Simulation summary

crystal  symmetry  functional  result
Ti3Fe2Al  P4/mmm  PET-OMat-S (machine-learned potential)  lowest optical phonon at the zone centre (negative if imaginary) 106.2 cm⁻¹
ordered Ba$_{0.5}$Ca$_{0.5}$Al$_2$Se$_2$Te$_2$  C222  mBEEF  mean electron mass 0.50 m_e